Computed values

compound; symmetry; system; method; result; experiment
CaSi2; I41/amd; -; PBEsol; "N(E) within ~0.2 eV of E_F 0.262 states/eV per atom; ħω_p (directional average) 4.034 eV; ħω_p,ab 4.408 eV; unscreened plasma frequency along c 3.158 eV; ρ_0λ averaged over transport directions 21.70 10⁻¹⁶ Ω m²; ρλ perpendicular to the c-axis 18.97 10⁻¹⁶ Ω m²"; -
Ag-Cu-Sn compound Ag2CuSn; Pmn21; +1.6% isotropic strain within the (100) plane; MACE-MPA-0 (machine-learned potential); cell volume per atom 18 Å³ per atom; -
scandium gallium aluminum nitride Sc3Ga2AlN6; Cm; -; r²SCAN; cell volume per atom 12 Å³ per atom; -
CoCr2O4 spinel; -; -; PBEsol; formation energy from the elements -1.7 eV atom⁻¹; formation enthalpy -1432.2 kJ/mol (spinel, 298 K)
Cu6CSe; P-6m2; at p = 12 GPa; PET-OMat-S (machine-learned potential); cell volume per atom 12 Å³ per atom; -
tungsten molybdenum nitride W3Mo2N5; Cm; -0.5% isotropic strain within the (100) plane; PET-OMat-S (machine-learned potential); cell volume per atom 10 Å³ per atom; -
molybdenum rhenium telluride MoReTe4; P-6m2; at p = 4 GPa; rev-vdW-DF2; calculated bandgap energy 0.0 eV; -
indium gallium selenide In3GaSe4; I-42m; -; LDA; lowest Γ-point phonon frequency excluding acoustic modes (imaginary reported as negative) -33.91 cm^-1; -